Computed values

crystal; system; method; remark; result
a-SiO₂ terminated by OH at an areal density of 4.1 nm⁻²; "band of the O-H stretch of hydrogen-bonded OH bonded to Si (the higher in wavenumber of 2 such; one mode per cell) at the reacting site after the step O-H* + O-Hf(OH)3* → (O)2Hf(OH)2* + H2O (earlier: HfCl4 binds at O-H and loses Cl as HCl, then H2O replaces the grafted group's Cl with OH, releasing HCl (three times)), 1.5 nm² cell"; GGA-PBEsol; "such values missed their lab check in r2SCAN+rVV10; one small patch, and a learned potential made the glass; the product may have lower forms"; harmonic frequency 3190 1/cm
fluorinated α-Al₂O₃(0001) with 15.3×10¹⁴ F/cm²; ligand transfer F* + In(CH3)3 → CH3* + InF(CH3)2, which hands CH3 to a top Al atom (originally bonded to 3 O and 3 F), 1.37 nm² cell; RPBE//r2SCAN+rVV10; not checked against measurements; "energy of adsorption before the reaction step (negative if bound) 0.26 eV; E_rxn, isolated reactants to isolated products 1.70 eV; reaction energy from the separated reactants to the adsorbed products, before desorption 0.96 eV; desorption energy (E_des) of the gas-phase product 0.74 eV"
diamond cubic Si; (Bi(Si)–Fᵢ) defect complex, net spin 0 μB at charge +2 and 1 μB at charge +1; HSE; "one charge is never the lowest (negative U); the pair isn't bound at some charges; such energies were too low in their lab check"; "vertical optical ionization energy, electron to the conduction band, initial charge state +1 0.55 eV; vertical luminescence energy for valence-band hole capture, initial defect charge +1 0.59 eV"
hydroxylated monoclinic HfO₂ (1̄11) facet with 2.3 terminal OH and 2.3 μ-OH groups per nm²; O atom (bonded to C, and to Hf of the surface) of intact adsorbed HCHO, coverage 0.76 per nm²; r2SCAN+rVV10; a bond of the surface opens; "internuclear distance of the oxygen-carbon bond 1.36 angstrom; adsorbate–substrate bond distance d(O–Hf) 2.03 angstrom; vertical position with respect to the top non-H surface atom prior to adsorption 0.2 angstrom"